amorphous InGaZnO4 (cooled at 3 K/ps), O atom (bonded to 1 In, 1 Ga and 1 Zn at 1.86 to 2.15 Å), defect-free, quenched sample 5 by LAK on r²SCAN geometries (remark: such values missed their lab check; a learned potential made the glass) → quadrupole coupling C_Q of ¹⁷O 3.20 MHz